Computed values

## RbBa₂TaO₅ [Immm]
SevenNet-l3i5 (machine-learned potential) results
bulk modulus: 77 GPa

## Y2ZrAs3 [I4/mmm]
HISS results
bulk modulus: 99 GPa

## Mg₂Mn₂SeTe₃ [P-4m2]
PET-OMat-S (machine-learned potential) results
remark: not the ground state
bulk modulus: 39 GPa

## Cs₃Rb₂AuSb₂ [R-3m]
GGA-PBEsol results
bulk modulus: 15 GPa

## W2RuAl [I4/mmm]
SevenNet-l3i5 (machine-learned potential) results
remark: doubtful: the cell is unstable against strain in DFT
bulk modulus: 257 GPa

## Ba₂MgBi₂ [Cmc2₁]
SevenNet-l3i5 (machine-learned potential) results
bulk modulus: 21 GPa

## Mg₆ZnO₇ [I4/mmm]
GGA-PBEsol results
bulk modulus: 165 GPa

## MgCdHgS₃ [Cm]
GGA-PBEsol results
bulk modulus: 60 GPa

## TaNb₂V₂ [Cmcm]
PET-MAD-S 1.6 (machine-learned potential) results
bulk modulus: 141 GPa

## NaTlSeTe [I212121]
SevenNet-0 (machine-learned potential) results
remark: doubtful: it relaxed to a cell whose proportions differ from the given one's by over 8%
bulk modulus: 19 GPa

## In₅PAs₄ [I-4]
PET-OMAD-S (machine-learned potential) results
bulk modulus: 55 GPa

## GaAlAsSb [P3m1]
PET-OMAD-S (machine-learned potential) results
bulk modulus: 55 GPa

## Zr2TiSn [P4/mmm]
GGA-PBEsol results
bulk modulus: 110 GPa

## CaAl2C2 [P-3m1]
MACE-MPA-0 (machine-learned potential) results
bulk modulus: 124 GPa

## WTi3N4 [Pmm2]
MACE-MPA-0 (machine-learned potential) results
bulk modulus: 327 GPa

## V₄FeW₃ [Im-3m]
HISS results
bulk modulus: 264 GPa

## Cd₂Zn₂STe₃ [Pmm2]
Stillinger-Weber (force field) results
bulk modulus: 52 GPa

## PbCdSnS3 [P3m1]
GGA-PBEsol results
bulk modulus: 68 GPa

## Ca₂IrH₅ [I4mm]
MACE-MPA-0 (machine-learned potential) results
bulk modulus: 56 GPa

## TiNiAg [I4mm]
GGA-PBEsol results
bulk modulus: 157 GPa

## Y3Ag4InTe8 [C2/m]
MACE-MPA-0 (machine-learned potential) results
remark: doubtful
bulk modulus: 29 GPa

## ZrTiPt [P4/nmm]
HSE results
bulk modulus: 159 GPa

## Y₃IrZn₂Al₃ [P-62m]
GGA-PBEsol results
bulk modulus: 84 GPa

## Ba₃MgCd₂O₆ [C2]
MACE-MPA-0+D3(BJ) (machine-learned potential) results
bulk modulus: 71 GPa

## Sr₂PtAl [R3m]
GGA-PBEsol results
bulk modulus: 26 GPa

## Cs2KRbTe2 [P-4m2]
GGA-PBEsol results
bulk modulus: 12 GPa

## Ta2RhAl3 [P63/mmc]
HSE results
bulk modulus: 191 GPa

## ScRuGa₅ [P4/mmm]
HSE results
bulk modulus: 102 GPa

## BeNa₂I₃Br [Cm]
GGA-PBEsol results
bulk modulus: 9 GPa

## In₂AlPAs₂ [Cm]
PET-OMAD-S (machine-learned potential) results
bulk modulus: 62 GPa

## Y₂OS₂ [Cmc2₁]
HSE06+D3(BJ) results
bulk modulus: 104 GPa

## MoCoNi₂Al₂ [I4/mmm]
GGA-PBEsol results
bulk modulus: 201 GPa